alpha-cristobalite SiO$_{2}$(101) with 4.9 surface hydroxyls per nm² present as single silanols, reaction O-H* + MoOCl4 → O-MoOCl3* + HCl, cell footprint 1.63 nm², gas pressure set to 10 Pa by transition-state theory on optB88-vdW//r2SCAN+rVV10 (remark: r2SCAN+rVV10 missed its lab check on sticking probabilities; a lower path may exist) => lg(r$_{net}$ / s⁻¹) per site, competing pathways excluded, T = 150 °C 2.6, lg(r$_{net}$ / s⁻¹) per site, competing pathways excluded, T = 250 °C 2.0, lg(r$_{net}$ / s⁻¹) per site, competing pathways excluded, T = 350 °C 1.6, lg(r$_{net}$ / s⁻¹) per site, competing pathways excluded, T = 450 °C 1.4